Calculations on ordered AlAs0.5P0.5 (R3m, no. 160) (superlattice with a 2 + 2 repeat) with DFT-PBEsol yield a bulk modulus B of 79 GPa. Calculations on a sheet of WS2 with HSE06@PBE yield a computed lowest direct band-gap energy E_dir of 2.465 eV. Calculations on a sheet of WSSe (two layers, turned 180°, Se over W) with LDA+SOC yield a computed lowest direct band-gap energy E_dir of 0.970 eV. With DFT-PBE, we obtain for YScIn (P3m1) (4 + 4 superlattice) a cell volume per atom of 25.8 A^3/atom. Calculations on Ta2Zr2C2PN (P4/mmm, no. 123) (superlattice with a 2 + 2 repeat) with MACE-MPA-0 (machine-learned potential) yield a formation enthalpy of -0.81 eV/atom. Calculations on TaInSeS (Pmm2) (1 + 1 superlattice) with rSCAN yield a D(E) averaged from about 0.4 eV below to about 0.4 eV above EF of 0.345 states/eV per atom. With DFT-PBEsol, we obtain for ordered Cd0.5Zn0.5S (P3m1, no. 156) a lattice parameter a of 3.932 Å, a lattice parameter c of 6.519 Å, a D_calc of 4.602 g/cm³, an average nearest-neighbor distance ⟨dNN⟩ of 2.371 Å and an average distance between Cd and its 4 nearest neighbours of 2.486 Å. With rVV10, we obtain for ordered GeS0.5Te0.25Se0.25 (Pm, no. 6) (superlattice with a 2 + 2 repeat) a cell volume per atom of 25.1 A^3/atom. Calculations on ordered In0.5Al0.5As0.25Sb0.75 (Pmm2, no. 25) with DFT-PBE (remark: doubtful: the gap is so narrow that the bands may be crossed or inverted) yield a computed energy gap of 0.11 eV. Calculations on NiFe2B3 (Cmcm, no. 63) with DFT-PBEsol yield a net spin moment of 0.22 μ_B/atom. With PET-OMAD-S (machine-learned potential), we obtain for ordered Sc0.5In0.5BN2 (P3m1, no. 156) (superlattice with a 1 + 1 repeat) a formation enthalpy of -0.38 eV/atom. With r²SCAN+rVV10, we obtain for a freestanding sheet of WSe2 (bilayer, parallel stacking, Se over Se) an electron affinity χ of 3.69 eV. Calculations on ordered PbHf0.5Zr0.5O3 (P4mm, no. 99) (superlattice with a 1 + 1 repeat) with GW (G₀W₀@PBE) yield a computed energy gap of 2.71 eV. With DFT (LDA), we obtain for a sheet of ZrS2 (two layers, turned 180°, S over a deeper S) (remark: doubtful) an electron affinity χ of 5.55 eV. Calculations on tetragonal BaO2 with PBE+D3 yield a directionally averaged hole effective mass (harmonic mean) of 3.021 m_0. Calculations on a freestanding sheet of NiBr2 with PBE+D3(BJ) yield a VBM depth below vacuum of 5.92 eV.